{"compound": "AlN (P63mc) with O on 6.25% of the N sites (3.0×10²¹ cm⁻³)", "system": "periodic array of neutral dopants, at the undoped r2SCAN lattice, site symmetry 3m", "method": "r²SCAN", "remark": "not checked against measurements", "⟨d_NN⟩ around O [Å]": 1.935, "smallest interatomic separation between O and its nearest neighbors (NN) [Å]": 1.901, "longest bond distance from O to its first coordination shell [Å]": 1.947, "off-centre displacement of oxygen [Å]": 0.10, "average distance from the original host atom to its nearest neighbors before substitution [Å]": 1.891}
{"compound": "O-doped 4H-SiC (P6₃mc, 1.3×10²¹ cm⁻³, 2.78% of C sites substituted)", "system": "periodic array of neutral dopants, site beside 4 Si (quasi-cubic), at the undoped r2SCAN lattice, site symmetry m", "method": "r²SCAN", "remark": "not checked against measurements; another form is close in energy, and other methods may prefer it", "⟨d_NN⟩ around O [Å]": 2.034, "smallest interatomic separation between O and its nearest neighbors (NN) [Å]": 1.676, "longest bond distance from O to its first coordination shell [Å]": 2.389, "off-centre displacement of oxygen [Å]": 0.70, "average distance from the original host atom to its nearest neighbors before substitution [Å]": 1.887, "average linear lattice expansion if the cell were free to relax [%]": 0.131}